Simulation summary

Mg$_{2}$TiGeO$_{6}$ (R3, rhombohedral), uniaxial [0001] strain of +1.6% by PBEsol -> hole effective mass m$_{h}$* harmonically averaged over directions 1.443 m0, total energy per atom referenced to zero strain 1.867 meV/atom, stress along the uniaxial loading direction (positive for tension) 3.866 GPa
thortveitite-type zinc pyrovanadate, under biaxial strain of +3% in the (010) plane by PBEsol (remark: doubtful) -> hole effective mass m$_{h}$* harmonically averaged over directions 2.582 m0
lead zirconium oxide (PbZrO$_{3}$) (Pm-3m, cubic), in the PbTiO$_{3}$ lattice by PBEsol -> hole effective mass m$_{h}$* harmonically averaged over directions 0.374 m0
orthorhombic magnesium silicon nitride (Pna2$_{1}$, orthorhombic) by mBJ -> hole effective mass m$_{h}$* harmonically averaged over directions 1.696 m0
KScZr$_{2}$O$_{6}$ (Amm2, orthorhombic) by PBE -> hole effective mass m$_{h}$* harmonically averaged over directions 1.865 m0
Al2PCl (P3m1) by PBEsol -> hole effective mass m$_{h}$* harmonically averaged over directions 1.466 m0
TiSiC$_{2}$ (P3m1, trigonal), under 9 GPa by PBE (remark: doubtful) -> hole effective mass m$_{h}$* harmonically averaged over directions 0.719 m0
BeMgO2 (P3m1) by AM05 -> hole effective mass m$_{h}$* harmonically averaged over directions 1.270 m0
Hg$_{3}$Mg$_{3}$SeTe$_{5}$ (P3m1, trigonal) by PBEsol (remark: doubtful: the gap is so narrow that the bands may be inverted) -> hole effective mass m$_{h}$* harmonically averaged over directions 0.115 m0
Sr2ZrHfO6 (P4/mbm) by PBEsol (remark: doubtful) -> hole effective mass m$_{h}$* harmonically averaged over directions 2.611 m0
InGa2N3 (P3m1), -2.4% uniaxial strain along [1-100] by PBEsol -> hole effective mass m$_{h}$* harmonically averaged over directions 0.193 m0, total energy per atom referenced to zero strain 4.997 meV/atom, stress along the uniaxial loading direction (positive for tension) -5.043 GPa
B$_{4}$SbP$_{3}$ (P-43m, cubic), under biaxial strain of +2% in the (110) plane by PBE+D3(BJ) -> hole effective mass m$_{h}$* harmonically averaged over directions 0.295 m0
SnO2 (P3121), +1% biaxial strain in the (10-10) plane, other dimensions held by LDA -> hole effective mass m$_{h}$* harmonically averaged over directions 3.436 m0, total energy per atom referenced to zero strain -0.115 meV/atom, average in-plane stress (σ$_{xx}$ + σ$_{yy}$)/2 (tensile > 0) 0.309 GPa
paraelectric LiNbO3 (R-3c), at 4.5 GPa by PBEsol (remark: doubtful) -> hole effective mass m$_{h}$* harmonically averaged over directions 1.694 m0
Ba$_{2}$OSe (P3m1, trigonal) by PBE (remark: doubtful) -> hole effective mass m$_{h}$* harmonically averaged over directions 2.269 m0
Sn$_{3}$V$_{2}$O$_{8}$, free-standing 2D crystal by PBE -> hole effective mass m$_{h}$* harmonically averaged over directions 1.375 m0
ordered W$_{0.5}$Mo$_{0.5}$SeTe (P-6m2, hexagonal) by TASK -> hole effective mass m$_{h}$* harmonically averaged over directions 1.004 m0
ordered ZnGa$_{1.5}$Al$_{0.5}$O$_{4}$ (R-3m, rhombohedral), +1.5% biaxial strain in (0001), no Poisson relaxation by PBEsol (remark: doubtful) -> hole effective mass m$_{h}$* harmonically averaged over directions 1.462 m0
MgSiAs2O8 (Amm2), +2% uniaxial strain along [010] by r²SCAN (remark: doubtful) -> hole effective mass m$_{h}$* harmonically averaged over directions 2.906 m0
InAl3O6 (Cm) by PBE -> hole effective mass m$_{h}$* harmonically averaged over directions 2.325 m0
Ga$_{2}$BP$_{3}$ (Imm2, orthorhombic), under biaxial strain of +1.5% in the (001) plane by PBEsol -> hole effective mass m$_{h}$* harmonically averaged over directions 0.237 m0, total energy per atom referenced to zero strain 4.333 meV/atom, average in-plane stress (σ$_{xx}$ + σ$_{yy}$)/2 (tensile > 0) 2.690 GPa
AlB3N4 (C2/m) by rVV10 -> hole effective mass m$_{h}$* harmonically averaged over directions 1.605 m0
TiSi2O6 (C222), -2.25% biaxial strain in the (100) plane, other dimensions held by optB88-vdW -> hole effective mass m$_{h}$* harmonically averaged over directions 1.958 m0, total energy per atom referenced to zero strain 12.00 meV/atom, average in-plane stress (σ$_{xx}$ + σ$_{yy}$)/2 (tensile > 0) -5.327 GPa
Cd3Zn2S3Se2 (Cm) by optB88-vdW -> hole effective mass m$_{h}$* harmonically averaged over directions 0.252 m0
Sc2InGaS6 (Cm), -1% biaxial strain in the (001) plane by r2SCAN+rVV10 -> hole effective mass m$_{h}$* harmonically averaged over directions 0.691 m0
NaCuS (P4/nmm) by LDA (remark: doubtful: the gap is so narrow that the bands may be inverted) -> hole effective mass m$_{h}$* harmonically averaged over directions 0.221 m0
Ga4SeS3, sheet, -1.6% uniaxial strain in its plane, at right angles to a shortest lattice vector by r²SCAN (remark: doubtful) -> hole effective mass m$_{h}$* harmonically averaged over directions 2.987 m0
BaPbTi$_{2}$O$_{6}$ (Pm, monoclinic) by PBEsol -> hole effective mass m$_{h}$* harmonically averaged over directions 0.601 m0
YGaO$_{3}$ (R-3, rhombohedral), ordered R-3 structure with 43% unlike-atom pairs by r²SCAN (remark: doubtful) -> hole effective mass m$_{h}$* harmonically averaged over directions 4.653 m0
ordered PtSe$_{0.25}$S$_{1.75}$, free-standing 2D crystal by GFN1-xTB (tight binding) (remark: doubtful) -> hole effective mass m$_{h}$* harmonically averaged over directions 1.781 m0
InScO$_{3}$ (C2/m, monoclinic), in the InGaO$_{3}$ lattice by PBEsol -> hole effective mass m$_{h}$* harmonically averaged over directions 2.156 m0
LaYO3 (P-3m1), -3% biaxial strain in the (0001) plane by PBEsol (remark: doubtful) -> hole effective mass m$_{h}$* harmonically averaged over directions 6.830 m0